First-principles data

When the hafnium–silicon complex (HfAl–SiAl) in wurtzite AlN [P6$_3$mc] (charge -1, spin 1/2, about Cs symmetry, nucleus: Al with 4 N at 1.86 to 1.89 Å, 3.36 Å from the atom with the most spin, mean of 2 alike) is calculated with HSE06, the ²⁷Al C$_Q$ is -2.08 MHz, the η$_Q$ is 0.73, the net unpaired spin inside the atomic Voronoi polyhedron is 0.007 electrons, the l = 0 projected spin population in the atom's PAW sphere is 0.003 electrons, the p-projected spin magnetization within the atom's PAW sphere is 0.003 electrons and the d-projected spin magnetization within the atom's PAW sphere is 0.001 electrons.